First-principles data

According to LAK, B2 TiRh in Pm-3m (remark: not checked against measurements; the lattice has imaginary phonons at 295 K in one or more functionals) has a ballistic conductance per unit area across the (001) plane of 1.36 ×10¹⁵ S/m², a ballistic conductance per unit area across the (110) plane of 1.38 ×10¹⁵ S/m², a ballistic conductance per unit area across the (111) plane of 1.40 ×10¹⁵ S/m² and a direction-averaged specific Sharvin conductance of 1.38 ×10¹⁵ S/m².
At the DFT (r2SCAN) level, LuRh4B4 in #137 (structure optimized with r2SCAN) shows a ballistic conductance per unit area across the (001) plane of 0.466 ×10¹⁵ S/m², a ballistic conductance per unit area across the (100) plane of 0.551 ×10¹⁵ S/m², a ballistic conductance per unit area across the (110) plane of 0.529 ×10¹⁵ S/m², a ballistic conductance per unit area across the (101) plane of 0.568 ×10¹⁵ S/m² and a ballistic conductance per unit area across the (111) plane of 0.557 ×10¹⁵ S/m².
According to DFT (r2SCAN), ScPdZn in #63 (r2SCAN cell and atomic positions, with b > c > a) has a ballistic conductance per unit area across the (111) plane of 0.624 ×10¹⁵ S/m².
According to DFT (PBEsol), SrHg in #221 (structure optimized with r2SCAN) has a ballistic conductance per unit area across the (001) plane of 0.468 ×10¹⁵ S/m², a ballistic conductance per unit area across the (110) plane of 0.519 ×10¹⁵ S/m² and a ballistic conductance per unit area across the (111) plane of 0.543 ×10¹⁵ S/m².
At the DFT (PBEsol) level, Ca2In in #62 (geometry optimized at the r²SCAN level, axis convention b < a < c) shows a ballistic conductance per unit area across the (001) plane of 0.149 ×10¹⁵ S/m², a ballistic conductance per unit area across the (100) plane of 0.217 ×10¹⁵ S/m², a ballistic conductance per unit area across the (010) plane of 0.249 ×10¹⁵ S/m², a ballistic conductance per unit area across the (110) plane of 0.231 ×10¹⁵ S/m², a ballistic conductance per unit area across the (101) plane of 0.191 ×10¹⁵ S/m² and a ballistic conductance per unit area across the (011) plane of 0.227 ×10¹⁵ S/m².
According to DFT (PBEsol), BaIrGe3 in I4mm (r2SCAN structure) has a ballistic conductance per unit area across the (001) plane of 0.411 ×10¹⁵ S/m², a ballistic conductance per unit area across the (100) plane of 0.315 ×10¹⁵ S/m², a ballistic conductance per unit area across the (110) plane of 0.307 ×10¹⁵ S/m², a ballistic conductance per unit area across the (101) plane of 0.347 ×10¹⁵ S/m² and a ballistic conductance per unit area across the (111) plane of 0.324 ×10¹⁵ S/m².
At the DFT (r2SCAN) level, TaRuB in #51 (relaxed using the r2SCAN functional, b the shortest axis and a the longest) shows a ballistic conductance per unit area across the (111) plane of 0.779 ×10¹⁵ S/m².
According to DFT (r2SCAN), Lu5Ni2In4 in #55 (at the r2SCAN equilibrium geometry, lattice constants ordered c < a < b) has a ballistic conductance per unit area across the (111) plane of 0.472 ×10¹⁵ S/m².
According to r²SCAN+SOC, TaOsTe4 in #31 (r2SCAN-relaxed structure, a < b < c) (remark: without dispersion, so weakly bound layers or chains may lie too far apart) has a ballistic conductance per unit area across the (111) plane of 0.196 ×10¹⁵ S/m².
According to r²SCAN+SOC, YPtSi in #62 (geometry optimized at the r²SCAN level, axis convention b < a < c) has a ballistic conductance per unit area across the (001) plane of 0.325 ×10¹⁵ S/m², a ballistic conductance per unit area across the (100) plane of 0.317 ×10¹⁵ S/m², a ballistic conductance per unit area across the (010) plane of 0.580 ×10¹⁵ S/m², a ballistic conductance per unit area across the (110) plane of 0.517 ×10¹⁵ S/m², a ballistic conductance per unit area across the (101) plane of 0.326 ×10¹⁵ S/m² and a ballistic conductance per unit area across the (011) plane of 0.538 ×10¹⁵ S/m².
At the DFT (r2SCAN) level, CuAu-type MgIn (structure optimized with r2SCAN) shows a ballistic conductance per unit area across the (001) plane of 0.848 ×10¹⁵ S/m², a ballistic conductance per unit area across the (100) plane of 0.903 ×10¹⁵ S/m², a ballistic conductance per unit area across the (110) plane of 0.991 ×10¹⁵ S/m², a ballistic conductance per unit area across the (101) plane of 0.892 ×10¹⁵ S/m² and a ballistic conductance per unit area across the (111) plane of 0.980 ×10¹⁵ S/m².
At the hybrid DFT (HSE06) level, B19 AuCd in #51 (remark: not checked against measurements) shows a ballistic conductance per unit area across the (111) plane of 0.783 ×10¹⁵ S/m² and a direction-averaged specific Sharvin conductance of 0.795 ×10¹⁵ S/m².